DFT results

formula & symmetry & system & theory & remark & result \\
\hline
amorphous phase of InGaZnO$_{4}$ (3 K/ps quench) & - & Zn atom (neighbours O at 2.03, 2.06, 2.09, 2.10 and 2.18 Å; nearest metal Zn at 2.82 Å), quenched, defect-free, sample ID 8 & HSE06 ΔSCF on r2SCAN geometries & not checked against measurements; a learned potential made the glass & core-level Zn 2p binding-energy shift (relative to its element's mean in the defect-free film) -0.27 eV \\
gaseous AlMe2(OiPr) & - & name: isopropoxodimethylaluminium (DMAI) & ωB97M-V//ωB97X-D3(BJ) & the ion is at best metastable & root-mean-square radius of the extra electron's orbital in the relaxed anion 2.6 Å \\
cubic metallic rhodium & Fm-3m & substitutional Li & r²SCAN & not checked against measurements & solution energy (against bulk Li) -0.17 eV \\
c-silicon & - & Ir in an interstitial position, charge 0, spin 1/2, about Cs symmetry, nucleus: Si with 4 Si at 2.33 to 2.52 Å and 1 Ir at 2.44 Å, 3.96 Å from the atom with the most spin, mean of 2 alike & HSE & - & net spin on the atom (in its Voronoi cell) 0.026 electrons; net s spin on the atom (in its PAW sphere) -0.001 electrons; net p spin on the atom (in its PAW sphere) 0.005 electrons; net d spin on the atom (in its PAW sphere) 0.003 electrons \\
previously adsorbate-free (110) face of GaAs loaded with 8.9 HF per square nanometer & - & reaction HF(g) → HF(surface, split or whole), lateral cell area of 1.35 nm² & RPA@PBEsol//r2SCAN+rVV10 & r2SCAN+rVV10 missed its lab check on metals & mean reaction energy (from zero up to this coverage) -0.64 eV \\
SiH$_{3}$Cl* → SiH$_{3}$* + Cl* on Mo(110) & - & - & harmonic transition-state theory on r2SCAN+rVV10//rev-vdW-DF2 & the same calculation in rev-vdW-DF2 missed its lab check on barriers; it probably has a faster way to split; the saddle is mainly another motion than the bond's breaking & log10 of the forward rate constant in s⁻¹ (200 °C) 7.6; log10 of the forward rate constant in s⁻¹ (300 °C) 8.5; log10 of the forward rate constant in s⁻¹ (400 °C) 9.0; log10 of the backward rate constant in s⁻¹ (300 °C, per site at unit coverages) -0.4; log10 of the reaction probability per collision from the gas (300 °C) 0.0 \\
monoclinic HfO2 & P21/c & In on Hf's site, charge +1, spin 1, about C1 symmetry, nucleus: In with 7 O at 2.08 to 2.50 Å, part of the defect, 2.21 Å from the atom with the most spin & PBEsol on HSE06 geometries & a lower, rearranged state exists; the isotropic part lacks core polarization & isotropic ¹¹⁵In hyperfine coupling a -76.6 MHz; axial ¹¹⁵In hyperfine coupling b (A∥ = a + 2b) 1.54 MHz \\
cubic rhodium aluminide & Pm-3m & O hopping between interstitial positions, O$_{2}$ pressure of 1 bar, dilute limit assumed, compound phases excluded & RPBE + harmonic transition-state theory on rescaled r2SCAN geometries and vibrations & not checked against measurements & log10 of the permeability in atoms/(m s) (100 °C) 6.3; log10 of the permeability in atoms/(m s) (400 °C) 11.5; log10 of the permeability in atoms/(m s) (800 °C) 14.0 \\